HfZrSi2 (Pmn21) was studied in r2SCAN, where its Fermi-level density of states g(EF) in the presence of SOC equals 0.20 per eV per atom and its spin-orbit-corrected cohesive energy E_coh equals 6.15 eV atom⁻¹. Ir4RhTi5 (P4/mmm) was studied in r2SCAN, where its Fermi-level density of states g(EF) in the presence of SOC equals 0.93 per eV per atom and its spin-orbit-corrected cohesive energy E_coh equals 6.31 eV atom⁻¹. Rh4Hf2MgLi (R-3m) was studied in r2SCAN, where its Fermi-level density of states g(EF) in the presence of SOC equals 0.34 per eV per atom and its spin-orbit-corrected cohesive energy E_coh equals 5.37 eV atom⁻¹. Pt2Mg3Ba (C2/m) was studied in r2SCAN, where its Fermi-level density of states g(EF) in the presence of SOC equals 0.34 per eV per atom.